Calculated properties

Mn2NiSn3 (space group Cmmm)
functional: PBEsol
remark: without LO-TO splitting
highest Γ-point phonon frequency: 270 cm^-1

SnPbTi2O6 (space group Amm2)
functional: MACE-MPA-0 (machine-learned potential)
remark: without LO-TO splitting
highest Γ-point phonon frequency: 620 cm^-1

HfZnGa (space group P6_3/mmc)
functional: PET-OMat-S (machine-learned potential)
remark: without LO-TO splitting
highest Γ-point phonon frequency: 240 cm^-1

TaZnGa2 (space group P4/mmm)
functional: BEEF-vdW
remark: without LO-TO splitting
highest Γ-point phonon frequency: 211 cm^-1